ordered Cd$_{0.5}$Hg$_{0.5}$S$_{0.5}$Te$_{0.5}$ (P3m1, no. 156), -2% biaxial strain in the (0001) plane by r²SCAN+rVV10 → energy relative to the unstrained cell 6.214 meV/atom, mean in-plane stress, positive in tension -1.599 GPa
AgGaOS (R3m) by MACE-MPA-0 (machine-learned potential) → formation energy -0.64 eV/atom
NiO (R-3m), -2.4% uniaxial strain along [0001] by rigid-ion Morse (force field) → energy relative to the unstrained cell 4.785 meV/atom, uniaxial stress, positive in tension -6.833 GPa
Ni2InSn (Fm-3m) by GGA-PBEsol → lowest optical phonon at the zone centre (negative if imaginary) 108.7 cm⁻¹
cubic CeO$_2$, +4.5% uniaxial strain along [111], other dimensions held by PET-OMat-S (machine-learned potential) → energy relative to the unstrained cell 17.76 meV/atom, uniaxial stress, positive in tension 8.536 GPa
Al2PAs (P-4m2), +5.4% shear strain between [100] and [001] by PET-MAD-S 1.6 (machine-learned potential) (remark: without LO-TO splitting) → highest zone-center phonon frequency 418 cm-1
CeN (Fm$\bar{3}$m, no. 225) by LDA (VWN)+SOC → mean Fermi velocity 1.878 10⁵ m/s
Au3Cu5Sn8 (Pm) by GGA-PBEsol → lattice constant a 7.255 Å, lattice constant b 4.215 Å, lattice constant c 10.39 Å, density 9.709 g/cm³, mean distance to the nearest neighbour 2.611 Å, β of the conventional cell 90.08 °